Computed values

crystal & system & functional & remark & polarization switching barrier [meV per formula unit] \\
\hline
Si-alloyed polar Pca2₁ ZrO2 with Si on 6.25% of cation sites & (111) layer, 0% biaxial strain, one quasi-random Zr30Si2O64 structure, lowest polarization-inversion path found with no constraint on the path, 32 formula units & DFT (LDA) & not checked against measurements; the path passes a structure below both polar states & 5.8 \\